Computed values

- gas-phase reaction RhCp(CO)(NCMe) → RhCp(CO) + MeCN, NCMe: acetonitrile: a collision-limit estimate on ωB97M-V//PBE0-D3(BJ) (remark: not checked against measurements; a ground state's spin is unsure) log10 of an upper bound on the high-pressure rate constant in s⁻¹ (200 °C) 4.0, log10 of an upper bound on the high-pressure rate constant in s⁻¹ (300 °C) 6.4, log10 of an upper bound on the high-pressure rate constant in s⁻¹ (400 °C) 8.1
- interstitial H in amorphous In-Zn oxide (In:Zn = 1:3): HISS (remark: a learned potential made the glass; leaves out levels buried in the valence band; some of its traps are shallow in r2SCAN, and may ionise in a larger cell) standard deviation over sites of the filled Kohn-Sham level of H (charge -1) 0.27 eV
- decomposition of adsorbed BC to B and C adatoms on the Mo(321) facet: r²SCAN+rVV10//rev-vdW-DF2 (remark: not checked against measurements) reaction energy (each species adsorbed separately) 0.53 eV
- interstitial Ru in amorphous HfSiO4, charge state +4, averaged over the lowest-energy site in each cell: DFT (r2SCAN) (remark: a learned potential made the glass) Bader charge of Ru 1.84 e, net spin moment 2.7 μB
- monoclinic hafnia, gold replacing hafnium, total magnetic moment 0 μB for q = -1 and 1 μB for q = -2: r²SCAN + one-dimensional multiphonon theory with HSE06 coupling (remark: other routes probably dominate; depends on where the coupling is taken; such values missed their lab check badly, and real capture can be far faster) direct multiphonon capture cross-section at 300 K (electron capture at charge -1) 9.8e-20 cm²
- a-InGaZnO (In:Ga:Zn = 5:1:6), O atom (bonded to 1 In and 3 Zn; 3.64 Å from the defect) at an O vacancy (charge +2; the missing O was bonded to 2 In and 1 Ga; nearest metals In at 2.2 Å, Ga at 2.5 Å, Zn at 3.2 Å, Zn at 3.3 Å and In at 3.3 Å): DFT (r2SCAN) (remark: not checked against measurements; a learned potential made the glass; includes a lasting rearrangement of the glass; without the cell's charged background, about 0.2 eV higher per unit of positive charge; with the core hole its sign may differ) initial-state O 1s binding-energy shift (relative to its element's mean in the defect-free film) 0.08 eV, initial-state O 1s binding-energy shift (relative to the same atom without the defect) 0.02 eV
- gaseous MoH2F2, name: difluorodihydridomolybdenum: ωB97M-V//ωB97X-D3(BJ) (remark: a ground state's spin is unsure) ground-state spin multiplicity 3
- a free-standing (100) film of 8 cation layers cut from rock salt (Fm-3m) MgO, 2×2 cell, with 1 × (O added as a peroxide) on each face per 35 Å² cell: r²SCAN+rVV10 (remark: the same calculation in HSE06 missed its lab check; the k-mesh can miss a band edge) ionisation energy (from the bulk band edge, mean of both faces) 6.47 eV
- H-covered diamond(001)-2×1, neutral N atom on C's site, 1.01 nm² surface cell: r²SCAN+rVV10 (remark: a carrier lies partly on the slab's underside; its electronic state is in doubt) Bader charge of the N atom (in the top atomic layer) -0.92 e, Bader charge of the N atom (in the fourth atomic layer (under a dimer row)) -0.95 e
- a-InGaZnO (In:Ga:Zn = 3:1:2), O atom (bonded to 2 In and 2 Ga; 2.69 Å from the defect) at interstitial H (charge -1; as H on metal; nearest metals Ga at 1.7 Å, In at 1.9 Å, Zn at 2.2 Å, Ga at 3.0 Å and In at 3.4 Å): DFT (r2SCAN) (remark: such values missed their lab check; a learned potential made the glass; the structure isn't a minimum in HSE06; usually not the lowest form at this charge) quadrupole coupling C_Q of ¹⁷O -3.31 MHz, field-gradient asymmetry η 0.76
- gas-phase reaction Ru(MeCp)(dmpd) + NH3 → Ru(dmpd)(NH2) + MeCpH, dmpd: 2,4-dimethylpentadienyl: CCSD(T)//PBE0-D3(BJ) (remark: not checked against measurements) reaction enthalpy at 298 K 251.0 kJ/mol
- non-crystalline In-Ga oxide of metal composition In:Ga = 1:5, O atom (bonded to 1 In and 2 Ga; to 2 In and 2 Ga without the defect; 2.20 Å from the defect) at an O vacancy holding one H (charge -1; as H on metal; the missing O was bonded to 1 In and 3 Ga; nearest metals Ga at 1.5 Å, Ga at 2.1 Å, Ga at 2.1 Å, In at 2.3 Å and In at 3.5 Å): HSE06 on r²SCAN geometries (remark: such values missed their lab check; a learned potential made the glass; metals trap two of the electrons, and in HSE06 such forms are almost never as stable as charge +1) quadrupole coupling C_Q of ¹⁷O 3.18 MHz